HfO2(001) (monoclinic, fluorinated, bridging F: 7.6 nm⁻²), surface Hf atom (bonded to 4 O, 2 F and H, and to B of the adsorbate; 1.0 Å below the adsorbate-free surface's top heavy atom) beside reacted B2H6 (rearranged), surface coverage 0.95 nm⁻² / HSE06 ΔSCF on r2SCAN+rVV10 geometries (remark: its lab check passed, but had no case like this; one of several forms of this termination; the surface is metastable, as it has a lower form; other products may be lower; less sure for a transition metal in a compound) / core-level Hf 4f7/2 binding-energy shift (relative to the substrate's own line): 0.54 eV